Formula  Symmetry  Theory  K_0 [GPa]
CsNa2Li3Bi2  #156  PBEsol  15
FePt3Cu2  #65  PET-OMat-S (machine-learned potential)  181
Al3GaTi2O10  #8  MACE-MPA-0 (machine-learned potential)  168
BaZn2Bi2  I4/mmm  HSE06  43
Nb2RuSi2  #127  PET-MAD-S 1.6 (machine-learned potential)  195
LaAg2Zn  #166  PBEsol  70
SrCoAsO6  P312  PET-OMat-S+D3(BJ) (machine-learned potential)  106
Ba2ZrSnO6  #225  CHGNet 0.3.0 (machine-learned potential)  127
Hf2VS4Se2  C2/m  rVV10  37
VMoNi8  #83  MACE-MPA-0 (machine-learned potential)  213
La2Pd6SnGe  #12  PBEsol  73
KPtO6I  #149  MACE-MPA-0 (machine-learned potential)  47
Li2SeO4  P4122  PBEsol  82
FeCo4Al5  #123  PBEsol  194
CdZn2HgSe4  #82  PBEsol  58
AgCuAlInTe4  #82  SOGGA  53